When an antimony–vacancy defect pair (Sb_Ge–V_Ge) in Ge (at the measured lattice, charge -3, atom: Ge with 4 Ge at 2.49 to 3.20 Å, 2.0 Å from the defect) is calculated with HSE06 ΔSCF on r2SCAN geometries (remark: such values missed their lab check; one k-point can split like atoms by about 0.3 eV), the binding-energy shift of the Ge 2p photoemission peak from its position in the defect-free material is -1.22 eV. We ran HSE06 ΔSCF on r2SCAN geometries on Ge on Zr's site next to Sc on Zr's site in monoclinic ZrO2 in P21/c (charge -1, atom: Ge with 6 O at 1.86 to 2.23 Å, part of the defect) (remark: such values missed their lab check) and found that its Ge 2p XPS chemical shift vs. Ge on the Zr site (q = 0) is -0.16 eV.